Simulation summary

1. activated complex of the gas-phase reaction between SiCl3(CH2CH2CH3) and Si(NH2)4 yielding Si(NH2)3(NHSiCl2(CH2CH2CH3)) and HCl, singlet path, step 2 of 2; second reactant: a molecular model of an amino group; surface modeled: silicon nitride: ωB97X-D3(BJ) r(H–Cl) for the bond made in the reaction 1.63 Å, Mayer bond order of the H–Cl bond formed in the reaction 0.53
2. gaseous WOBr2, name: dibromooxotungsten: binary-encounter-Bethe (BEB) theory on Hartree-Fock orbitals with an ωB97M-V threshold (remark: not checked against measurements; Hartree-Fock's electronic state may differ from DFT's; a ground state's spin is unsure) total electron ionization cross section at 10 eV 0.0957 Å², total electron ionization cross section at 12 eV 0.298 Å², total electron ionization cross section at 15 eV 1.92 Å², total electron ionization cross section at 20 eV 5.13 Å², total electron ionization cross section at 30 eV 9.15 Å², total electron ionization cross section at 50 eV 12.2 Å²